alpha-quartz SiO2 in P3_221, #154, N atom occupying an O lattice site complexed with a Sn atom occupying a Si lattice site, charge 0, spin 1/2, about C1 symmetry, nucleus: O with 2 Si at 1.60 Å, 2.64 Å from the atom with the most spin
functional: HSE06
¹⁷O A_iso: -3.69 MHz
¹⁷O anisotropic HFCC A_aniso (A∥ = A_iso + 2A_aniso): -1.47 MHz
oxygen-17 quadrupole coupling constant (QCC): -5.15 MHz
EFG asymmetry (V_xx − V_yy)/V_zz: 0.33
∫(ρ↑ − ρ↓) dV over the atom's Voronoi cell: 0.007 electrons
p-orbital spin population in the atom's PAW sphere: 0.005 electrons

monoclinic HfO2 in P21/c, Ru on Hf's site, charge +1, spin 3/2, about C1 symmetry, nucleus: O with 1 Ru at 1.87 Å and 2 Hf at 2.13 to 2.20 Å, 1.87 Å from the atom with the most spin
functional: HSE06
¹⁷O A_iso: -6.06 MHz
¹⁷O anisotropic HFCC A_aniso (A∥ = A_iso + 2A_aniso): 6.77 MHz
oxygen-17 quadrupole coupling constant (QCC): -4.86 MHz
EFG asymmetry (V_xx − V_yy)/V_zz: 0.21
∫(ρ↑ − ρ↓) dV over the atom's Voronoi cell: 0.210 electrons
PAW-sphere s spin population of the atom: 0.003 electrons